Task: estimate the ωB97X-D3(BJ) result for the RuH(O)F3 + BH3 → RuH2(O)F2 + BH2F ligand-exchange transition state in the gas phase (singlet PES).
Answer: r_B–F (forming bond) 2.18 Å and Mayer bond index for the forming B-F bond 0.10